First-principles data

an InCu3O2(110) slab (space group Cmce) (4.6 Å thick film) was studied in N12 (remark: doubtful: it includes the strain energy of another functional's geometry), where its surface energy γ equals 0.32 J m⁻².